Simulation summary

N10Na2Zr7 (#12), point defect He(i)
functional: r2SCAN
change of the cell's net moment with one He atom added: 0.00 μB

Au2SiTe3 (Cmc21)
functional: HSE06
volume: 36 Å³ per atom

Ba2Fe4Nd2O11(010) slab (#65)
functional: r2SCAN+U
surface energy: 1.1 J/m²

BeN2Si (#29), point defect F(i)
functional: the study of a defect (r2SCAN, against HSE06's band edges)
defect's formation energy in mid-gap, under the growth that favours it: 6.33 eV
mid-gap cost of interstitial F from its element: 2.04 eV

Cr3K2S6 (#12)
functional: r2SCAN
elongation of the equilibrium shape: 1.01
flatness of the equilibrium shape: 1.05
share of the equilibrium shape on its main form of face: 32 %
mean surface energy of the equilibrium shape: 0.40 J/m²
formation energy of a 5 nm particle: -1.090 eV per atom
sphericity of the equilibrium shape: 0.92

Li3CuGaAl3Ge8N16 (P1), (1-11) surface
functional: r2SCAN
remark: may be polar
surface energy: 1.9 J/m²

Cl2K2O14Sr4Ti5 (#42)
functional: r2SCAN+rVV10
shear modulus: 42 GPa
Young's modulus: 109 GPa

TaTe4 (#124), point defect H(i)
functional: r2SCAN+rVV10
binding energy of one added H atom: -0.20 eV
volume that one added H atom takes up: 13.1 Å³

Al4BeGa6Mg4Te20 (#5)
functional: the study of doping limits (r2SCAN, against HSE06's band edges)
p-type doping limit above the valence-band top: 0.86 eV
n-type doping limit below the conduction-band bottom: 0.75 eV
lower doping limit: 0.75 eV

AuBi2Rh (#164)
functional: r2SCAN
density: 12.71 g/cm³
energy above competing phases: 54 meV/atom
cohesive energy: 3.47 eV/atom
states at Fermi level: 0.57 per eV per atom

CsGaTe2 (C2/c)
functional: r2SCAN
volume: 42 Å³ per atom

Ba2H4Pt (#139)
functional: r2SCAN+rVV10
net moment: 0.0 μB per atom

calcium-ferrite-type CaGa2O4(101) slab
functional: r2SCAN
surface energy: 1.4 J/m²

AsCs3S4(001) slab (#62)
functional: r2SCAN+rVV10
surface energy: 0.3 J/m²

LaMgO6SrTa(100) slab (#4)
functional: r2SCAN
ionization potential: 6.4 eV

Bi3AsO6 (P21)
functional: r2SCAN
binding energy of a hydrogen-like donor: 8.8 meV
orbital radius of a hydrogen-like donor: 27.1 Å
static permittivity that screens a point charge: 30.4